When the (11-20) facet of FePtNi2 (space group P-6m2, no. 187) (film 3.9 angstroms in thickness) is calculated with GGA-PBE, the average nearest-neighbour interatomic distance is 2.415 Å, the height difference between the highest and lowest nuclei in the film is 2.710 Å and the separation of the closest pair of atoms is 2.311 Å.